Computed values

gaseous CoF2(OH)⁺, sextet, cation of: difluoro(hydroxo)cobalt by PBE0-D3(BJ)//ωB97X-D3(BJ) (remark: the quartet is spin-contaminated, so the true gap may differ much; a ground state's spin is unsure) -> E_elec(S = 3/2) − E_elec(S = 5/2) 0.14 eV
*CH3OH → *CH2OH + *H on Mo(110) predosed with fluorine to 7.1 atoms nm⁻², 1.12 nm² cell by rev-vdW-DF2 (remark: not checked against measurements; the layer rearranges into a higher form than its reference, and a lower one may exist) -> reaction energy E_rxn, non-interacting separate adsorbates 0.18 eV
gas-phase formation of Ir(C2H5)F5 and Zn(C2H5)F from IrF6 and Zn(C2H5)2 via ligand exchange by r2SCAN-D4//ωB97X-D3(BJ) (remark: not checked against measurements; one step's saddle wasn't found in DFT; strong spin-orbit coupling is left out) -> transition-state enthalpy at 298 K (relative to the separated reactants, quartet path, step 2 of 2) -89.2 kJ/mol
gaseous AuBr2⁺, singlet, rearranged, cation of: gold dibromide by ωB97M-V//ωB97X-D3(BJ) (remark: a ground state's spin is unsure; the ion may have a lower form) -> relative electronic energy of the triplet (singlet = 0) 0.29 eV
hydroxylated monoclinic ZrO2 (-111) surface with a bridging OH density of 4.5 nm⁻², H2 adsorbed on a full inhibitor layer of aniline (bound by aniline + OH* → C6H6N* + H2O; 2.3 per nm²), 1.33 nm² cell by transition-state theory on rev-vdW-DF2//r2SCAN+rVV10 (remark: r2SCAN+rVV10 missed its lab check on layers' densities and losses) -> lg(k_des/s⁻¹), molecular desorption, T = 350 °C 13.1, lg(k_des/s⁻¹), molecular desorption, T = 450 °C 13.0
La-doped, O-deficient tetragonal Hf0.5Zr0.5O2 (P42/nmc) with La on 6.25% of cation sites and compensating vacancies on 1.56% of O sites, stress-free, one quasi-random Hf15Zr15La2O63 cell by r2SCAN meta-GGA (remark: not checked against measurements; the tetragonal cell is distorted, and is tetragonal only on average) -> calculated bandgap (counting any defect levels) 4.32 eV
hexagonal SiC (P63mc), hydrogen interstitial at the 90-degree Si-core basal-plane Shockley partial, 4H polytype, Burgers vector 1/3⟨1-100⟩, line along ⟨11-20⟩, glide plane (0001), core structure: glide set, with the single-period reconstruction, one defect per 12.3 Å of line by r2SCAN meta-GGA (remark: this method missed its lab check in Si; the clean core has a lower form, which was corrected for) -> segregation energy to the dislocation with EF at VBM + 0.51 eV, sign chosen so that positive means attraction 1.52 eV, segregation energy to the dislocation with EF at VBM + 2.07 eV, sign chosen so that positive means attraction 1.21 eV
second transition state in the aqueous cleavage of the Si-O bond of Si(OH)3-OB(OH)2 (a cluster model of borosilicate glass) by HF, 3 further explicit waters, etchant at 1 mol/L, associative path; at this point: H transfer by ωB97M-V/SMD//B3LYP-D4 -> bond order (Wiberg) of the Si–O linkage to the departing fragment 0.42, IAO charge on the central Si atom 1.93 e, charge of the departing O atom in the intrinsic atomic orbital basis -0.78 e